compound  case  method  remark  result
disordered RuO₂ on Ru(0001) with an OH density of 3.8 nm⁻² (ruthenium native-oxide model)  tetrakis(ethylmethylamido)hafnium adsorbed, lateral cell area: 1.57 nm²  rev-vdW-DF2//r2SCAN+rVV10  not checked against measurements; a lower, reacted state exists; includes a change of the surface's moments; includes a rearrangement of the surface; its electronic state is in doubt; one patch of a glass that a learned potential made  molecular adsorption energy (negative if bound) -2.01 eV
bare W(110)  reaction MoCl5 → MoCl4* + Cl* at a full inhibitor layer of acetone (bound by acetone → C3H5O* + ½ H2; 4.7 per nm²), less one molecule per cell,, 1.48 nm² cell, gas at 10 Pa  transition-state theory on r2SCAN+rVV10  not checked against measurements; the inhibitors move aside, over an unknown barrier; with estimated vibrations  Arrhenius activation energy of the reaction from the adsorbed state (400 °C) 0.49 eV; log10 of the prefactor of the reaction from the adsorbed state in s⁻¹ (400 °C) 13.2; log10 of the rate constant of the reaction from the adsorbed state in s⁻¹ (400 °C) 9.6; log10 of the reverse rate constant in s⁻¹ (400 °C) 12.0; log10 of the forward rate per site in s⁻¹, ignoring the reverse reaction (400 °C) 4.1
amorphous HfO2 with 6.7 OH per nm², carrying the product of O-H* + Mo(NtBu)2(NMe2)2 → O-Mo(NtBu)2(NMe2)* + HNMe2  H2 adsorbed, 2.39 nm² cell, gas at 10 Pa  transition-state theory on rev-vdW-DF2//r2SCAN+rVV10  not checked against measurements; one patch of a glass that a learned potential made; the reference surface relaxed to a lower form  log10 of the equilibrium fractional coverage by the intact molecule, ignoring reactions (250 °C) -7.6
bare Ru(0001)  reaction Ru(acac)3 → C15H20O6Ru* + H* (by C-H scission; Ru(acac)3 = tris(acetylacetonato)ruthenium) at a full inhibitor layer of acetic acid (bound by AcOH → C2H3O2* + ½ H2; 7.6 per nm²), 1.57 nm² cell  optB88-vdW//r2SCAN+rVV10  not checked against measurements; a higher saddle may lie on the way; the inhibitors move aside, over an unknown barrier  transition-state energy (relative to the separated reactants) 2.01 eV; activation barrier (from the adsorbed state) 2.89 eV; shift of the transition-state energy by the inhibitor (inhibited less uninhibited surface, each at its best site) 4.73 eV
amorphous Si3N4 with 4.3 NH2 and 4.3 NH per nm²  reaction C8H18O3P* + H2 → OctPO3H2 + H* at a full inhibitor layer of octylphosphonic acid (bound by OctPO3H2 + NH2* → PC8H18O3* + NH3; 4.3 per nm²), 1.16 nm² cell  rev-vdW-DF2//r2SCAN+rVV10  r2SCAN+rVV10 missed its lab check on layers' densities and losses; its edge-sharing tetrahedra may be unusually reactive; one patch of a glass that a learned potential made; the slab has a lower form  transition-state energy (relative to the separated reactants) 2.45 eV; largest barrier from a minimum on the path itself 2.13 eV; reaction energy (from the separated reactants to the adsorbed products) 0.96 eV; reaction energy (from the separated reactants to the separated products) 3.04 eV; desorption energy of the gaseous product 2.08 eV
OH-covered wurtzite CoO(0001) (5.7 bridging OH/nm²) as a model for the native oxide on Co  trimethoxy(propyl)silane adsorbed, lateral cell area: 1.40 nm²  r2SCAN+rVV10  includes a rearrangement of the surface  change in the cell's dipole moment on adsorption (positive if its positive end points outward) -0.03 e Å; zero-point correction to the adsorption energy 0.10 eV; harmonic entropy of adsorption (250 °C, 1 bar) -277 J/(mol K)
pristine TiN(100)  reaction [C4H9S]* + InMe3 → Me* + [C4H9S]InMe2 (InMe3 = trimethylindium) at a full inhibitor layer of butanethiol (bound by BuSH → C4H9S* + ½ H2; 5.6 per nm²), A = 1.78 nm², P = 10 Pa  transition-state theory on rev-vdW-DF2//r2SCAN+rVV10  not checked against measurements; from a constrained structure, not a true saddle; in the adsorbed product the ligand only bridges to the surface; other bonds change too; the constraint may raise the top; the reference layer relaxed to a lower form; with estimated vibrations  log10 of the reverse rate constant in s⁻¹ (250 °C) 8.3
clean copper (111) surface  reaction [C4H3S]* + Ru(tmm)(CO)3 → [C4H3S]Ru(tmm)(CO)2* + CO (Ru(tmm)(CO)3 = tricarbonyl(trimethylenemethane)ruthenium) at a full inhibitor layer of thiophene (bound by thiophene → C4H3S* + ½ H2; 4.7 per nm²), A = 1.48 nm², P = 10 Pa  transition-state theory on rev-vdW-DF2//r2SCAN+rVV10  not checked against measurements; a higher saddle may lie on the way; from a constrained structure, not a true saddle; other bonds change too; the constraint may raise the top; with estimated vibrations  log10 of the net rate per site in s⁻¹, ignoring competing reactions (150 °C) -23.6; log10 of the net rate per site in s⁻¹, ignoring competing reactions (250 °C) -19.3; log10 of the net rate per site in s⁻¹, ignoring competing reactions (350 °C) -16.3
amorphous Al₂O₃ with 7.2 OH per square nanometre, following O-H* + MoOF₄ → O-MoOF₃* + HF  reaction MoOF3* + H2 → MoHOF2* + HF, lateral cell area: 1.11 nm²  rev-vdW-DF2//r2SCAN+rVV10  not checked against measurements; a lower path may exist; one patch of a glass that a learned potential made; the slab has a lower form  activation barrier (from the adsorbed state) 1.33 eV; transition-state energy (relative to the separated reactants) 1.25 eV
methylated amorphous SiO2 (a model of SiOCH), with 2.8 Si-CH3 and 1.4 OH per nm²  tricarbonyl(trimethylenemethane)ruthenium adsorbed on a full inhibitor layer of (3-aminopropyl)triethoxysilane (bound by APTES + H* → SiC7H18NO2* + C2H6O; 0.7 per nm²), 1.45 nm² cell, gas at 10 Pa  transition-state theory on r2SCAN+rVV10  not checked against measurements; one patch of a glass that a learned potential made; the slab may have a lower form; with estimated vibrations  log10 of the equilibrium fractional coverage by the intact molecule, ignoring reactions (250 °C) -8.1
amorphous MoO3 with 4.1 OH per nm² (a model of molybdenum's native oxide)  reaction O-H* + Ru(EtCp)2 → O-Ru(EtCp)* + EtCpH (Ru(EtCp)2 = bis(ethylcyclopentadienyl)ruthenium) at a full inhibitor layer of pyridine (bound by pyridine → C5H4N* + H*; 2.0 per nm²), less one molecule per cell,, 1.46 nm² cell, gas at 10 Pa  transition-state theory on HSE06-D3(BJ)//r2SCAN+rVV10  not checked against measurements; a structure isn't fully relaxed; one patch of a glass that a learned potential made; with estimated vibrations  Arrhenius activation energy of desorption of the gaseous product (250 °C) 0.74 eV; log10 of the rate constant of desorption of the gaseous product in s⁻¹ (250 °C) 11.6
(0001) face of 4H-SiC with a single hydrogen atom on every outermost silicon  reaction Si-H* + Hf(MeCp)2Me(OMe) → Si-Me* + HfH(MeCp)2(OMe) (Hf(MeCp)2Me(OMe) = methoxo(methyl)bis(methylcyclopentadienyl)hafnium), A = 0.98 nm², P = 10 Pa  transition-state theory on r2SCAN+rVV10  this method missed its lab check on sticking probabilities; a lower path may exist; on the hexagonally stacked one of this polytype's two terraces; with estimated vibrations  log10 of the prefactor of the reaction from the adsorbed state in s⁻¹ (250 °C) 9.9; log10 of the rate constant of the reaction from the adsorbed state in s⁻¹ (250 °C) -14.6
bare C54-TiSi2(001)  reaction [C4H9O3P]H* + Hf(NMe2)4 → [C4H9O3P]Hf(NMe2)3* + HNMe2 (Hf(NMe2)4 = tetrakis(dimethylamido)hafnium) at a full inhibitor layer of butylphosphonic acid (bound by BuPO3H2 → PC4H10O3* + H*; 3.8 per nm²), less one molecule per cell,, 1.57 nm² cell, gas at 10 Pa  transition-state theory on optB88-vdW//r2SCAN+rVV10  not checked against measurements; from a constrained structure, not a true saddle; the slab has a lower form; the true top may be higher; with estimated vibrations  Arrhenius activation energy of the reaction from the adsorbed state (250 °C) 0.20 eV; log10 of the rate constant of the reaction from the adsorbed state in s⁻¹ (250 °C) 6.1; log10 of the reaction probability per collision (250 °C) -3.0
Si(110) slab with one H adsorbed on each Si atom of the top layer  reaction Si-H* + HfCl4 → Si-Cl* + HfHCl3, lateral cell area: 1.25 nm²  optB88-vdW//r2SCAN+rVV10  r2SCAN+rVV10 missed its lab check on barriers  activation barrier (from the adsorbed state) 1.36 eV; transition-state energy (relative to the separated reactants) 0.87 eV
bare cubic TaN(100), distorted  inhibitor layer of 3-hexyne (bound by hexyne → C6H9* + ½ H2), lateral cell area: 1.54 nm²  RPBE//r2SCAN+rVV10  r2SCAN+rVV10 missed its lab check on layers' densities and losses; its electronic state is in doubt  saturation coverage (until sites run out or further molecules gain over 1.5 eV less than the first) 2.6 molecules per nm²
clean molybdenum (110) surface  reaction C2H5* + H2 → C2H6 + H* at a full inhibitor layer of iodoethane (bound by EtI → C2H5* + I*; 2.6 per nm²), lateral cell area: 1.54 nm²  RPBE//r2SCAN+rVV10  r2SCAN+rVV10 missed its lab check on layers' densities and losses; a lower path may exist; the saddle may be that of another motion  activation barrier (from the adsorbed state) 0.74 eV; transition-state energy (relative to the separated reactants) 0.76 eV; largest barrier from a minimum on the path itself 1.26 eV